Calculated properties

Within RPBE ΔSCF on r²SCAN+rVV10 geometries, a surface Ru atom (bonded to 9 Ru, and to N of the adsorbate; 1.1 Å below the adsorbate-free surface's top heavy atom) beside reacted SiH3(NEt2) (split into C4H11NSi (on O and Ru) and 2 × H (on Ru)) on Ru(0001)-(2×2) with 0.25 ML of O in hcp sites (areal coverage of 0.99 per square nanometer) (remark: its lab check passed, but had no case like this; other products may be lower) is found to have a core-level Ru 3d5/2 binding energy (from the Fermi level, calibrated to one measured line) of 279.94 eV and a core-level Ru 3d5/2 binding-energy shift (relative to the substrate's own line) of -0.05 eV.